PBEsol on r²SCAN+rVV10 geometries predicts that a free-standing (101) film of 8 cation layers cut from monoclinic (P21/c) Hf0.5Zr0.5O2 (Hf and Zr in alternate planes, with 3 H2O taken up on each face per 41 Å² cell) (remark: the same calculation in r2SCAN+rVV10 missed its lab check) has a surface energy (mean of both faces, relative to the crystal and free H2O at 0 K) of -0.04 J/m² and an energy change from the bare film (per H2O taken up, negative if favorable) of -1.464 eV. r²SCAN on r²SCAN+rVV10 geometries predicts that a free-standing rutile (P42/mnm) GeO2(110) slab with 4 cation layers (4 adsorbed HF per face in a 2×1 cell (36 Å²)) (remark: not checked against measurements) has a surface energy (mean of both faces, relative to the crystal and free HF at 0 K) of -0.84 J/m², an energy relative to the bulk rutile (P42/mnm) phase and free HF at 0 K of -233.5 meV per cation and an energy change from the bare film (per HF taken up, negative if favorable) of -1.114 eV.